DFT results

hexagonal sodium hydride (No. 194) by r2SCAN → calculated E_gap 3.63 eV
orthorhombic Na4AuPb (No. 69) by r2SCAN → flat-surface solar absorptance 43 %, quasi-static Q_LSPR (−ε_1/ε_2) at 555 nm 0.03, optical reflectivity at a wavelength of 555 nm 45 %, visible light transmission (VLT) at 10 nm film thickness 30 %, polarization contrast in reflectance at 555 nm 27 points
triclinic Rb5Na7Lu4F24 (No. 1) by r2SCAN → static ε_r 8.1
theta-CuGa2 by r2SCAN → r2SCAN plasma frequency 7.91 eV, 300 K resistivity of 8-nm-wide square nanowires calculated with the r²SCAN functional 14.1 micro-ohm cm, electrical resistivity due to phonon scattering at 77 K, calculated with Ziman's formula and the r2SCAN functional 1.30 micro-ohm cm, r2SCAN phonon-limited TCR at 300 K 0.35 % per K, Drude momentum relaxation time at T = 300 K calculated with r²SCAN 10.7 fs, resistivity anisotropy ρ_max/ρ_min 1.45
monoclinic AgSnF7 (No. 8) by HSE06 → calculated direct band gap 2.51 eV
ilmenite-type sodium manganese trichloride by r2SCAN+U+rVV10 → crystal density 2.67 g/cm³, formation energy ΔE_cp relative to the most competing phases 4 meV/atom [lab value: density = 2.62 g/cm³ (ilmenite type, 293 K, immersion in toluene)]
hexagonal WMoSe2S2 (No. 187) by r2SCAN+D4 → m_h* along the lightest direction 0.68 m0, effective hole mass m_h* along the direction of largest mass 1.31 m0, splitting between the top two valence bands at the VBM 1.07 eV, avg. intralayer electron eff. mass 0.42 m0
ZnAl2Se4 (I-4), temperature: 300, bands: hse06, carriers: holes, doping: 19 by perturbation theory (r2SCAN) → AMSET input high-frequency relative permittivity 5.6
tetragonal YIrP (No. 109) by r2SCAN → crystal density 9.26 g/cm³, DOS(E_F) 0.45 per eV per atom
rhombohedral MgGa2Te2 (No. 166) by rev-vdW-DF2 → crystal density 4.82 g/cm³, formation energy ΔE_cp relative to the most competing phases 159 meV/atom, DOS(E_F) 0.44 per eV per atom
monoclinic RaAg2Tl (No. 12) by r2SCAN → cell volume per atom 30.5 Å³ per atom
BaCl2·2H2O (P21/c) by HSE06 → calculated E_gap 6.84 eV
orthorhombic NdAgTi2O6 (No. 63) by r2SCAN → optical permittivity ε_opt 6.63, lowest optical phonon frequency -130 cm^-1, maximum phonon frequency ω_max at Γ (with NAC) 804 cm^-1, largest principal refractive index 2.60, maximum principal-axis Born charge Z* for Ti 7.82 e
triclinic Ba2SeS3 (No. 1) by r2SCAN+rVV10 → crystal density 4.12 g/cm³, formation energy ΔE_cp relative to the most competing phases 25 meV/atom, atomization energy per atom 4.40 eV per atom
monoclinic HfGeAs2Te6 (No. 8), gap: G0W0, wavelength: 1064, thickness: 500 by r2SCAN+rVV10 → calculated Kane parameter E_p for the transition across the lowest direct bandgap 1.34 eV
trigonal K4Na4Ni3Ga4 (No. 164) by r2SCAN+rVV10, from the optical spectrum → free-carrier plasma frequency ω_p 3.87 eV
defect chalcopyrite zinc gallium selenide, temperature: 300, bands: hse06, carriers: holes, doping: 19 by strained cells' stresses (r2SCAN) → longitudinal modulus used as AMSET input 81 GPa
hexagonal BaIr (No. 194) by PBEsol → magnetic moment 0.00 μB per atom
AgCuWSe4 (I222) by HSE06 → calculated E_gap 1.83 eV
KCuThTeS2 (Cmcm) by r2SCAN → ε_elec from r2SCAN 5.31
monoclinic Tl2Cu2Hf3Se8 (No. 12) by r2SCAN+rVV10 → E_f -1.11 eV per atom
orthorhombic ZnGeAsP (No. 24) by r2SCAN → E_f -0.25 eV per atom
cubic LiLu2Ir (No. 225) by PBEsol → cell volume per atom 18.9 Å³ per atom
monoclinic Ba3Ga2TiO8 (No. 7) by r2SCAN → magnetic moment 0.00 μB per atom
monoclinic MgHf2S4 (No. 10) by r2SCAN → transparency bandwidth above the lowest plasmon energy 0.67 eV, width of the energy window where the principal components of Re ε differ in sign 0.89 eV, chroma √(a*² + b*²) 26, CIELAB L* 42, a* (redness/greenness) 16, colour coordinate b* -21
full-Heusler YPd2Sn by isotropic Eliashberg theory in PBEsol → T_c (isotropic Migdal–Eliashberg) 5.1 K [lab value: superconducting temperature = 4.92 K (D0_3 (BiF3 type))]
tetragonal Ag4SbSe4Br (No. 82) by r2SCAN+rVV10 → E_f -0.20 eV per atom
orthorhombic KPdAgAs2 (No. 63) by r2SCAN+rVV10 → crystal density 6.09 g/cm³, formation energy ΔE_cp relative to the most competing phases 109 meV/atom, atomization energy per atom 3.24 eV per atom, DOS(E_F) 0.09 per eV per atom
triclinic NbI2Cl3 (No. 2) by r2SCAN+rVV10 → crystal density 3.99 g/cm³, formation energy ΔE_cp relative to the most competing phases 6 meV/atom, atomization energy per atom 3.42 eV per atom
Nb5N7 (Immm) by r2SCAN → cell volume per atom 11.9 Å³ per atom
tetragonal LuBi2O4Cl (No. 123) by r2SCAN → calculated E_gap 1.83 eV
orthorhombic CaGaAl (No. 62) by r2SCAN, for the best-conducting or the mean polarisation → lowest plasmon excitation energy (polarization-averaged or polarized along the best-conducting direction) 13.20 eV